DFT results

When Ni(CO)3 on Al/Ni-terminated NiAl(110) in the presence of preadsorbed Al(CH3) (5.3 × 10¹⁴ cm⁻²) (simulation cell of 0.94 nm² in the surface plane) is calculated with rev-vdW-DF2, the shortest bond from adsorbate Ni to surface Ni is 2.51 Å, the shortest bond from adsorbate Ni to surface Al is 2.63 Å, the shortest bond from adsorbate C to surface Ni is 1.83 Å, the longest Ni-C bond length within the adsorbate is 1.99 Å and the longest C-O bond length within the adsorbate is 1.18 Å. We ran rev-vdW-DF2 on Ni(CH2CHCH2)(CH2CHCH)_ads on nickel (111) and found that its shortest bond from adsorbate Ni to surface Ni is 2.33 Å, its shortest bond from adsorbate C to surface Ni is 1.99 Å, its longest Ni-C bond length within the adsorbate is 2.10 Å and its longest C-C bond length within the adsorbate is 1.45 Å.